Simulation summary

When an ordered monolayer of the carboxylic acid C7HF5O2 (R-COOH → RCOO* + H*, R = pentafluorophenyl, H* on a surface anion) on bare rutile TiO2(110) (2.61 molecules per nm², 1 per cell) is calculated with optB88-vdW on rev-vdW-DF2 geometries (remark: not checked against measurements; sensitive to the slab's thickness), the reaction energy per molecule (from the uncoated surface and the gas, negative if favourable) is -2.31 eV.

We ran harmonic transition-state theory on r2SCAN+rVV10//rev-vdW-DF2 on CH$_3$OH* → CH$_3$* + OH* on Rh(211) precovered with 5.6 Cl atoms/nm² (1.07 nm² surface supercell) (remark: the same calculation in rev-vdW-DF2 missed its lab check on clean surfaces' barriers; the slab's lower magnetic state isn't used) and found that its log10 of the forward rate constant in s⁻¹ (200 °C) is -7.3, its log10 of the forward rate constant in s⁻¹ (300 °C) is -3.9, its log10 of the forward rate constant in s⁻¹ (400 °C) is -1.4, its log10 of the backward rate constant in s⁻¹ (300 °C, per site at unit coverages) is -2.8 and its log10 of the reaction probability per collision from the gas (300 °C, if the layer doesn't block it) is -12.6.

We ran ωB97M-V/SMD//B3LYP-D4 on rupture of the silicon–carbon bond of the low-k organosilicate model compound Si(OH)$_3$-CH$_3$ by HF in an aqueous medium (with 4 extra explicit water molecules and 1 M etchant, via an associative route) (remark: this method missed its lab check) and found that its Gibbs energy of the reactant complex relative to the separated reactants (25 °C) is 21.2 kJ/mol, its Gibbs energy of the first transition state relative to the separated reactants (Si-F forms and 2 H transfers, 25 °C) is 66.9 kJ/mol, its Gibbs energy of the intermediate relative to the separated reactants (adduct, 25 °C) is 28.6 kJ/mol, its Gibbs energy of the second transition state relative to the separated reactants (Si-C breaks and 4 H transfers, 25 °C) is 167.6 kJ/mol and its Gibbs energy of the product complex relative to the separated reactants (25 °C) is -91.1 kJ/mol.

When F⁻-mediated scission of the Si-Si σ bond in SiF$_3$-SiF$_3$ in water (cluster model of silicon) (with 3 extra explicit water molecules and 1 M etchant, via an associative route) is calculated with r2SCAN-D4/SMD//B3LYP-D4 (remark: this method missed its lab check; in ωB97M-V/SMD it lies below a neighboring minimum, so is no barrier from that side), the Gibbs energy of the fourth transition state relative to the separated reactants (H transfer, 25 °C) is -50.5 kJ/mol and the Gibbs energy of the fifth transition state relative to the separated reactants (Si-O forms and 2 H transfers, 25 °C) is -47.6 kJ/mol.

When the etch step (*O)2SiF2 + F(g) → (*O)SiF3 + *O• (F• breaking the Si-O back bond, from the Si side; once the site has reacted with 1 HF) on SiO$_2$(101) (α-cristobalite) with 4.9 F nm⁻² (surface unit cell of 1.63 nm²) is calculated with HSE06-D3(BJ)//r2SCAN+rVV10 (remark: this method missed its lab check on barriers; a barrierless path may exist; a structure isn't fully relaxed; semilocal DFT tends to lower or remove radicals' barriers), the transition-state energy (relative to the separated reactants) is 0.01 eV.

We ran ωB97M-V/SMD//B3LYP-D4 on the first intermediate in the aqueous cleavage of the Si-Si bond of SiH2-Si on an edge of a ten-atom cage cut from silicon and capped with H, as on a (100) face (a cluster model of silicon) by F⁻ with NH4⁺ (3 further explicit waters, etchant at 1 mol/L, its parts already together, associative path; at this point: adduct) and found that its Si-Si Wiberg bond order (bond to the leaving group) is 0.96, its intrinsic atomic orbital charge on the central Si is 0.50 e, its intrinsic atomic orbital charge on the leaving Si is 0.00 e and its Si-F Wiberg bond order (new bond) is 0.24.

When an O atom (bonded to 2 In and 2 Zn; 2.81 Å from the defect) at interstitial H (charge +1; as a hydroxyl; nearest metals Zn at 2.5 Å, In at 2.6 Å, Zn at 2.7 Å, Ga at 2.9 Å and Zn at 2.9 Å) in amorphous indium gallium zinc oxide with an atomic ratio of In:Ga:Zn = 2:1:1 is calculated with LAK on r2SCAN geometries (remark: such values missed their lab check; a learned potential made the glass; includes a lasting rearrangement of the glass), the quadrupole coupling C_Q of ¹⁷O is 2.72 MHz.

We ran RPBE//r2SCAN+rVV10 on the reaction 1/2 Cl2(g) → Cl(surface) on restructured clean β-Si$_3$N$_4$(0001) after a surface chlorine uptake of 2.7 atoms nm⁻² (surface unit cell of 1.50 nm²) (remark: not checked against measurements; a rebuilt layer, which a real surface needn't reach; its edge-sharing tetrahedra may be unusually reactive) and found that its mean reaction energy (from zero up to this coverage) is -1.70 eV.

We ran harmonic transition-state theory on RPBE//rev-vdW-DF2 on the reaction Pt(CH3)3(Cp)* → Pt(CH2)(CH3)2(Cp)* + H* on Si-terminated PtSi(011) (axes b < a < c) precovered with 5.7 I per nm² (1.58 nm² surface supercell) (remark: the surface itself rearranges; may be too fast, as any rise to the separated fragments isn't counted; the reactant is unbound in this method, so this means little) and found that its log10 of the forward rate constant in s⁻¹ (200 °C) is -20.9, its log10 of the forward rate constant in s⁻¹ (300 °C) is -15.3 and its log10 of the forward rate constant in s⁻¹ (400 °C) is -11.3.

We ran DFT-r2SCAN on Ga solute in moly disilicide [I4/mmm, no. 139] (rich limits from the elemental reference phases or the onset of spontaneous vacancy formation, neglecting secondary compound phases) (remark: this method missed its lab check; may not be converged with the cell's size; this route is in doubt) and found that its equilibrium activation energy of diffusion by Si vacancies, from its most stable site (Mo-rich) is 2.49 eV and its equilibrium activation energy of diffusion by Si vacancies, from its most stable site (Si-rich) is 3.20 eV.

We ran PBEsol on HSE06 geometries on a C vacancy (charge 0; 5.6 Å into the 4H-SiC from the interface; nearest its centre are Si at 1.8 Å, Si at 1.8 Å and Si at 1.8 Å) in a stack of SiO$_2$/4H-SiC(1-100) (remark: atoms' shifts narrowly missed their lab check; one small model of the interface) and found that its initial-state Si 2p binding-energy shift caused by the defect (one atom 1.8 Å from the defect's centre, the 3rd highest in value of 3 sorts there) is 0.14 eV, its initial-state Si 2p binding-energy shift caused by the defect (one atom 1.8 Å from the defect's centre, the 2nd highest in value of 3 sorts there) is 0.20 eV, its initial-state Si 2p binding-energy shift caused by the defect (one atom 1.8 Å from the defect's centre, the highest in value of 3 sorts there) is 0.37 eV, its initial-state Si 2p binding-energy shift caused by the defect (one atom 1.9 Å from the defect's centre) is 0.05 eV, its initial-state C 1s binding-energy shift caused by the defect (one atom 2.8 Å from the defect's centre) is 0.40 eV and its initial-state C 1s binding-energy shift caused by the defect (mean over 2 atoms 2.9 Å from the defect's centre) is 0.40 eV.

When a short-circuited Pt(111)/Hf$_{0.5}$Zr$_{0.5}$O$_2$(111)/Pt(111) capacitor with the film in the ferroelectric Pca2_1 phase (6 cation planes thick, ordered alloy, fcc Pt strained to fit the film, abrupt single-domain model, polarization counted from cubic fluorite, with 1/2 N added for each outermost cation at its top interface, polarized toward the top interface) is calculated with RPBE on r2SCAN+rVV10 geometries (remark: not checked against measurements; an electrode reconstructed), the out-of-plane electric field in the film (negative if it opposes the polarization) is -1.8 MV/cm.

We ran r2SCAN+rVV10 on a shorted capacitor of polar (Pca21) Hf0.5Zr0.5O2 (001) between Ti-ended TiN(111) electrodes (8 cation planes thick, ordered alloy, rock-salt TiN strained to fit the film, single domain, polarization counted from cubic fluorite, with Ge in place of all the outermost cations at its top interface, polarized toward the top interface, at the interface that the polarization points away from) (remark: not checked against measurements; an interface reacted) and found that its distance from the film's outermost cations to the electrode's first plane is 2.79 Å, its buckling of the electrode's first plane is 0.19 Å, its Bader charge of the nearer half of the electrode is 6.20 e/nm², its mean Bader charge of the film's outermost O is -1.40 e and its greatest height of the film's O beyond its outermost cations is 1.70 Å.

When the band of the skeletal bend at N bonded to two C and two Ga (mixed with the skeletal bend at Ga bonded to four N; the lower in wavenumber of 2 such; one mode per cell) at the reacting site after the step Hf(NMe2)4 → Hf(NMe2)3* + NMe2* on bare GaN(10-10) (1.0 nm² cell) is calculated with rev-vdW-DF2 (remark: the product may have lower forms), the harmonic wavenumber is 402 cm-1.

When COOH adsorbed on Mo(321) precovered with 7.2 Cl per nm² (1.11 nm² cell) is calculated with RPBE//rev-vdW-DF2 (remark: the same calculation in rev-vdW-DF2 missed its lab check on clean surfaces), the formation energy (against H2O(g), CH4(g) and H2(g)) is 2.15 eV and the change in adsorption energy from the clean surface (positive if weaker) is 0.93 eV.

When an O atom (bonded to 3 Ga at 1.88 to 1.91 Å) in amorphous In-Ga oxide (In:Ga = 1:5) (defect-free, quenched sample 3) is calculated with LAK on r2SCAN geometries (remark: such values missed their lab check; a learned potential made the glass), the quadrupole coupling C_Q of ¹⁷O is 7.16 MHz.

When an W atom dissolved interstitially in amorphous Al$_3$O$_3$N (charge q = +3, average of all cells) is calculated with DD-PBE0 on r2SCAN geometries (remark: not checked against measurements; a learned potential made the glass; an electronic state is unsure), the barrier to migrate 10 Å from its lowest site is 5.00 eV.

When V_O defect in the interface region of GeO$_2$ on Ge(001) (5.1 Å into the amorphous GeO2 from interface 2, total charge +1, reaction: among the atoms of Ge-H-Ge, a step that breaks Ge-H and forms O-H) is calculated with DFT-HSE06 (remark: one path at one site in one model; not checked against measurements), the reaction energy (final less initial state) is 0.23 eV.

We ran r2SCAN+rVV10 on rescaled r2SCAN geometries on the V_Ni–Br complex in trinickel silicide [Pm-3m, no. 221] (Br with 11 Ni and 1 Si neighbors, one Si leaving its site to form the antisite Si_Ni, incl. vacancy formation, μ_Br from Br$_2$(g), μ_Ni from pure Ni) (remark: not checked against measurements) and found that its solution energy (without zero-point energy) is 4.65 eV and its solution energy (with zero-point energy from r2SCAN) is 4.67 eV.

We ran LAK on r2SCAN geometries on an O atom (bonded to 3 Ga; 2.83 Å from the defect) at an O vacancy holding one H (charge -1; as H on metal; the missing O was bonded to 3 Ga; nearest metals Ga at 2.0 Å, Ga at 2.0 Å, Ga at 2.6 Å, Ga at 2.7 Å and Ga at 3.0 Å) in amorphous Ga$_2$O$_3$ (remark: such values missed their lab check; a learned potential made the glass; metals trap two of the electrons) and found that its quadrupole coupling C_Q of ¹⁷O is 4.84 MHz.

When Bi replacing Hf in hafnium orthosilicate [I4$_1$/amd, no. 141] (charge 0, spin 1/2, about D2d symmetry, nucleus: Si with 4 O at 1.62 to 1.63 Å, 3.67 Å from the atom with the most spin, mean of 4 alike) is calculated with PBEsol on HSE06 geometries, the net spin on the atom (in its Voronoi cell) is 0.004 electrons.

When an In atom (bonded to 6 O; 2.64 Å from the defect) at an O vacancy holding two H (charge +2; as one H on metal and a hydroxyl; the missing O was bonded to 1 In, 1 Ga and 1 Zn; nearest metals Zn at 1.9 Å, Ga at 2.1 Å, In at 2.9 Å, Ga at 3.3 Å and Ga at 3.3 Å) in amorphous indium gallium zinc oxide with an atomic ratio of In:Ga:Zn = 1:2:1 is calculated with HSE06 on r2SCAN geometries (remark: such values missed their lab check, which had only other elements; a learned potential made the glass), the quadrupole coupling C_Q of ¹¹⁵In is 215 MHz.

When a defect pair of Ca replacing Al and Ca replacing Al in wurtzite aluminium nitride [P6$_3$mc, no. 186] (charge 0, spin 1, about C1 symmetry, nucleus: N with 3 Al at 1.90 to 1.95 Å and 1 Ca at 2.19 Å, 3.4 Å from the atom with the most spin) is calculated with r2SCAN on HSE06 geometries (remark: in a test radical the isotropic part was over 25% off the all-electron value), the isotropic ¹⁴N hyperfine coupling a is 20.7 MHz and the axial ¹⁴N hyperfine coupling b (A∥ = a + 2b) is 16.4 MHz.

We ran rev-vdW-DF2 on CH$_3$I on Pt(111) (remark: this method missed its lab check on binding energies) and found that its harmonic free energy of adsorption at 10 Pa (200 °C) is 0.08 eV, its harmonic free energy of adsorption at 10 Pa (300 °C) is 0.31 eV and its harmonic free energy of adsorption at 10 Pa (400 °C) is 0.53 eV.